ordered BiSI0.25Cl0.75 (P3m1) was studied in HSEsol (remark: doubtful: it includes the strain energy of another functional's geometry), where its energy of mixing ΔE_mix (reference states: BiSCl and BiSI, both in space group P3m1) equals 0.659 meV atom⁻¹.